With LAK on r2SCAN geometries, we obtain for a Ga atom (neighbours O at 1.82, 1.88 and 1.89 Å; H at 1.54 Å; nearest metal Ga at 2.89 Å; 1.54 Å from the defect) at interstitial H (charge -1; as H on metal; nearest metals Ga at 1.5 Å, Ga at 2.5 Å, Ga at 2.8 Å, Ga at 3.0 Å and Ga at 3.2 Å) in amorphous Ga2O3 (remark: such values missed their lab check; a learned potential made the glass; usually not the lowest form at this charge; includes a lasting rearrangement of the glass) a ⁷¹Ga C_Q of -26.6 MHz and a η_Q of 0.35.
With DFT (r2SCAN), we obtain for a Ga atom (neighbours O at 1.81, 1.86 and 1.91 Å; H at 1.54 Å; nearest metal Ga at 2.95 Å; 1.54 Å from the defect) at an O vacancy with one H 3.2 Å away (charge -1; as H on metal; the missing O was bonded to 1 In and 2 Ga; the metals nearest to the vacant site are In at 1.7 Å, Ga at 1.7 Å, Ga at 2.2 Å, Ga at 2.6 Å and Ga at 3.5 Å) in amorphous oxide of In and Ga in the atomic ratio 1:1 (remark: such values missed their lab check; a learned potential made the glass; metals trap two of the electrons, and in HSE06 such forms are almost never as stable as charge +1; includes a lasting rearrangement of the glass) a ⁷¹Ga C_Q of -23.6 MHz and a η_Q of 0.27.
With DFT (r2SCAN), we obtain for a Ga atom (bonded to 4 O; 3.70 Å from the defect) at an O vacancy holding two H (charge 0; as two H on metals; the missing O was bonded to 1 In and 2 Ga; nearest metals Ga at 1.6 Å, Ga at 2.1 Å, In at 2.4 Å, Ga at 3.2 Å and Ga at 3.6 Å) in amorphous oxide of In and Ga in the atomic ratio 1:5 (remark: such values missed their lab check; a learned potential made the glass) a ⁷¹Ga C_Q of 8.9 MHz and a η_Q of 0.27.
Calculations on a Ga atom (bonded to 5 O at 1.83 to 2.19 Å) in amorphous oxide of Ga and Zn in the atomic ratio 2:1 (sample 4, generated by quenching, no defect introduced) with HSE06 on r2SCAN geometries (remark: such values missed their lab check; a learned potential made the glass) yield a ⁷¹Ga C_Q of -25.5 MHz.
Calculations on a Ga atom (bonded to 4 O; 3.63 Å from the defect) at interstitial H (charge +1; as a hydroxyl; nearest metals Zn at 2.4 Å, In at 2.5 Å, Zn at 2.5 Å, In at 2.6 Å and Zn at 2.7 Å) in amorphous indium gallium zinc oxide with an atomic ratio of In:Ga:Zn = 1:1:4 with HSE06 on r2SCAN geometries (remark: such values missed their lab check; a learned potential made the glass; includes a lasting rearrangement of the glass) yield a ⁷¹Ga C_Q of -16.9 MHz.
Calculations on a Ga atom (bonded to 4 O; to 5 O without the defect; 2.21 Å from the defect) at an O vacancy (charge 0; the missing O was bonded to 1 Ga and 3 Zn; nearest metals Zn at 1.4 Å, Zn at 1.8 Å, Zn at 2.1 Å, Ga at 2.2 Å and Ga at 3.5 Å) in amorphous oxide of Ga and Zn in the atomic ratio 1:1 with DFT (r2SCAN) (remark: such values missed their lab check; a learned potential made the glass) yield a ⁷¹Ga C_Q of 30.3 MHz and a η_Q of 0.14.
Calculations on a Ga atom (bonded to 4 O; 2.43 Å from the defect) at an O vacancy (charge +2; the missing O was bonded to 1 Ga and 3 Zn; nearest metals Zn at 1.7 Å, Zn at 2.4 Å, Ga at 2.4 Å, Zn at 3.0 Å and Ga at 3.3 Å) in amorphous indium gallium zinc oxide with an atomic ratio of In:Ga:Zn = 1:1:2 with HSE06 on r2SCAN geometries (remark: such values missed their lab check; a learned potential made the glass; includes a lasting rearrangement of the glass) yield a ⁷¹Ga C_Q of 37.2 MHz.
Calculations on a Ga atom (bonded to 5 O; 3.67 Å from the defect) at an O vacancy (charge +2; the missing O was bonded to 1 In, 2 Ga and 1 Zn; nearest metals Zn at 2.2 Å, Ga at 2.3 Å, Ga at 2.3 Å, In at 2.5 Å and Ga at 3.3 Å) in amorphous indium gallium zinc oxide with an atomic ratio of In:Ga:Zn = 2:3:1 with DFT (r2SCAN) (remark: such values missed their lab check; a learned potential made the glass; includes a lasting rearrangement of the glass) yield a ⁷¹Ga C_Q of 12.6 MHz and a η_Q of 0.57.